Simulation summary

| formula | case | theory | result |
|---|---|---|---|
| third transition state (TS3) in the mechanism by which HF breaks the Si–N bond of Si(NH₂)₃-NHSi(CH₃)₃ (a cluster representing SiCN) in water | 3 further explicit waters, etchant at 1 mol/L, associative path; at this point: H transfer | ωB97M-V/SMD//B3LYP-D4 | Si-N Wiberg bond order (bond to the leaving group) 0.51; intrinsic atomic orbital charge on the central Si 1.76 e; intrinsic atomic orbital charge on the leaving N -0.94 e |
| second reaction intermediate for Si–N bond cleavage by H₂SO₄ in the silicon nitride cluster model Si(NHSiH₃)₃-NH₂ in aqueous solution | 3 further explicit waters, etchant at 1 mol/L, its parts already together, associative path; at this point: adduct | ωB97M-V/SMD//B3LYP-D4 | Si-N Wiberg bond order (bond to the leaving group) 0.45; intrinsic atomic orbital charge on the central Si 1.70 e; intrinsic atomic orbital charge on the leaving N -0.76 e; Si-O Wiberg bond order (new bond) 0.49 |
| third intermediate in the aqueous cleavage of the Si-N bond of Si(NH2)2F-NHSiH3 (a cluster model of silicon nitride) by HF2⁻ | 6 further explicit waters, etchant at 1 mol/L, associative path; at this point: adduct | ωB97M-V/SMD//B3LYP-D4 | Si-N Wiberg bond order (bond to the leaving group) 0.53; intrinsic atomic orbital charge on the central Si 1.84 e; intrinsic atomic orbital charge on the leaving N -0.96 e |
| the first intermediate in the aqueous cleavage of the Si-N bond of Si(NH2)3-NH2 (a cluster model of silicon nitride) by water (helped by NH3) | 3 further explicit waters, etchant at 1 mol/L, associative path; at this point: adduct | ωB97M-V/SMD//B3LYP-D4 | Si-N Wiberg bond order (bond to the leaving group) 0.57; intrinsic atomic orbital charge on the central Si 1.69 e; intrinsic atomic orbital charge on the leaving N -0.98 e; Si-O Wiberg bond order (new bond) 0.48 |
| fourth transition state in the aqueous cleavage of the Si-N bond of Si(NH2)2F-NHSiH3 (a cluster model of silicon nitride) by H3PO4 with H3O⁺ | 3 further explicit waters, etchant at 1 mol/L, its parts already together, associative path; at this point: H transfer | ωB97M-V/SMD//B3LYP-D4 | Si-N Wiberg bond order (bond to the leaving group) 0.61; intrinsic atomic orbital charge on the central Si 1.80 e; intrinsic atomic orbital charge on the leaving N -1.10 e |
| first transition state in the aqueous cleavage of the Si-N bond of Si(NH2)2-NH in the ring Si(NH2)2NH(SiH2NH)2 (a cluster model of silicon nitride) by acid hydrolysis with H3O⁺ | 3 further explicit waters, etchant at 1 mol/L, associative path; at this point: Si-O forms | ωB97M-V/SMD//B3LYP-D4 | Si-N Wiberg bond order (bond to the leaving group) 0.79; intrinsic atomic orbital charge on the central Si 1.74 e; intrinsic atomic orbital charge on the leaving N -1.19 e; Si-O Wiberg bond order (forming bond) 0.20 |
| the first transition state in the aqueous cleavage of the Si-N bond of SiF3-NHSiH3 (a cluster model of silicon nitride) by OH⁻ | 3 further explicit waters, etchant at 1 mol/L, associative path; at this point: Si-O forms and H transfer | ωB97M-V/SMD//B3LYP-D4 | Si-N Wiberg bond order (bond to the leaving group) 0.88; intrinsic atomic orbital charge on the central Si 2.04 e; intrinsic atomic orbital charge on the leaving N -1.24 e; Si-O Wiberg bond order (forming bond) 0.07 |
| TS2 for cleavage of the Si–N bond of Si(OH)₂F–NHSiH₃ (silicon nitride cluster model) by aqueous HF | 3 further explicit waters, etchant at 1 mol/L, associative path; at this point: H transfer | ωB97M-V/SMD//B3LYP-D4 | Si-N Wiberg bond order (bond to the leaving group) 0.61; intrinsic atomic orbital charge on the central Si 1.92 e; intrinsic atomic orbital charge on the leaving N -1.10 e |
| first transition state in the aqueous cleavage of the Si-N bond of Si(OH)3-NHSiH3 (a cluster model of silicon nitride) by NH2OH (by its O) | 3 further explicit waters, etchant at 1 mol/L, associative path; at this point: Si-O forms | ωB97M-V/SMD//B3LYP-D4 | Si-N Wiberg bond order (bond to the leaving group) 0.47; intrinsic atomic orbital charge on the central Si 1.81 e; intrinsic atomic orbital charge on the leaving N -0.95 e; Si-O Wiberg bond order (forming bond) 0.22 |
| first intermediate in the aqueous cleavage of the Si-N bond of Si(OH)2F-NHSiH3 (a cluster model of silicon nitride) by acid hydrolysis with H3O⁺ | 3 further explicit waters, etchant at 1 mol/L, associative path; at this point: adduct | ωB97M-V/SMD//B3LYP-D4 | Si-N Wiberg bond order (bond to the leaving group) 0.46; intrinsic atomic orbital charge on the central Si 1.92 e; intrinsic atomic orbital charge on the leaving N -0.94 e |
| third intermediate in the aqueous cleavage of the Si-N bond of Si(NHSiH3)3-NH2 (a cluster model of silicon nitride) by HF with H3PO4 | 3 further explicit waters, etchant at 1 mol/L, its parts already together, associative path; at this point: adduct | ωB97M-V/SMD//B3LYP-D4 | Si-N Wiberg bond order (bond to the leaving group) 0.44; intrinsic atomic orbital charge on the central Si 1.73 e; intrinsic atomic orbital charge on the leaving N -0.74 e |
| intermediate in the aqueous cleavage of the Si-N bond of Si(OPO(OH)2)(OH)2-NHSiH3 (a cluster model of nitride in phosphoric acid) by OH⁻ | 3 further explicit waters, etchant at 1 mol/L, associative path; at this point: adduct | ωB97M-V/SMD//B3LYP-D4 | Si-N Wiberg bond order (bond to the leaving group) 0.38; intrinsic atomic orbital charge on the central Si 1.85 e; intrinsic atomic orbital charge on the leaving N -0.94 e |
| second transition state in the aqueous cleavage of the Si-N bond of Si(NH2)2(OH)-N(SiH3)2 (a cluster model of silicon nitride) by F⁻ | 3 further explicit waters, etchant at 1 mol/L, associative path; at this point: Si-N breaks | ωB97M-V/SMD//B3LYP-D4 | Si-N Wiberg bond order (bond to the leaving group) 0.14; intrinsic atomic orbital charge on the central Si 1.86 e; intrinsic atomic orbital charge on the leaving N -1.36 e |
| third transition state in the aqueous cleavage of the Si-N bond of Si(NHSiH3)(OH)2-NHSiH3 (a cluster model of silicon nitride) by water | 3 further explicit waters, in pure water, associative path; at this point: Si-N breaks | ωB97M-V/SMD//B3LYP-D4 | Si-N Wiberg bond order (bond to the leaving group) 0.22; intrinsic atomic orbital charge on the central Si 1.84 e; intrinsic atomic orbital charge on the leaving N -0.96 e |
| first intermediate in the aqueous cleavage of the Si-N bond of Si(OH)3-NHSiF3 (a cluster model of silicon nitride) by HF with H3O⁺ | 3 further explicit waters, etchant at 1 mol/L, its parts already together, associative path; at this point: adduct | ωB97M-V/SMD//B3LYP-D4 | Si-N Wiberg bond order (bond to the leaving group) 0.70; intrinsic atomic orbital charge on the central Si 1.91 e; intrinsic atomic orbital charge on the leaving N -1.21 e; Si-F Wiberg bond order (new bond) 0.50 |
| first intermediate in the aqueous cleavage of the Si-N bond of Si(NH2)3-NH2 (a cluster model of silicon nitride) by OH⁻ with N(CH3)4⁺ | 3 further explicit waters, etchant at 1 mol/L, its parts already together, associative path; at this point: adduct | ωB97M-V/SMD//B3LYP-D4 | Si-N Wiberg bond order (bond to the leaving group) 0.70; intrinsic atomic orbital charge on the central Si 1.70 e; intrinsic atomic orbital charge on the leaving N -1.01 e; Si-O Wiberg bond order (new bond) 0.52 |